C7H7ClO4 [P-1], (010)-plane biaxial strain: +3% by HSE06+D3 => longest Cl–X distance (X = first-shell neighbor) 1.721 Å
C12H11Cl3CoN6 [P-1], at 0.5 GPa by r2SCAN+D3(BJ) => longest Cl–X distance (X = first-shell neighbor) 2.532 Å, change in cell volume -3.393 %
ScICl [P1] by r2SCAN+D3(BJ) => longest Cl–X distance (X = first-shell neighbor) 2.799 Å
C7H7Cl2CuN7 [P-1] by r2SCAN+D3(BJ) (remark: doubtful: two programs disagree under rVV10) => longest Cl–X distance (X = first-shell neighbor) 2.899 Å
C10H5ClO3 [P-1], at 4 GPa by r2SCAN+D3(BJ) => longest Cl–X distance (X = first-shell neighbor) 1.727 Å, change in cell volume -15.27 %